Simulation summary

r2SCAN on HSE06 geometries gives Zr-site Si complexed with an O interstitial in baddeleyite (ZrO2) (charge -1, spin 1/2, about C1 symmetry, nucleus: Zr with 7 O at 2.08 to 2.21 Å, 3.28 Å from the atom with the most spin) (remark: this charge is never the stable one; the isotropic part lacks core polarization; in a test radical the isotropic part was over 25% off the all-electron value) an axial ⁹¹Zr hyperfine coupling b (A∥ = a + 2b) of -0.78 MHz.